Computed values

Formula & Space group & Functional & V/N [Å3/atom] \\
\hline
tetragonal CsRbSe & P4/mmm, no. 123 & r²SCAN+rVV10 & 45.3 \\
trigonal Ac3Bi2Sb & P-3m1, no. 164 & r²SCAN & 40.5 \\